orthorhombic EuRbSiS4 (space group P212121), 300 K
functional: r2SCAN+rVV10
median mean free path of heat-carrying phonons: 21 nm
median group velocity v_g of the heat carriers: 1.8 km/s
median τ of heat-carrying phonons: 11 ps